{"compound": "ordered Ba0.5Sr0.5TiO3", "space_group": "Pm, No. 6", "system": "(100) biaxial strain, ε = +1.6%", "method": "PBE", "mh* (harmonic average over directions) [mₑ]": 1.225}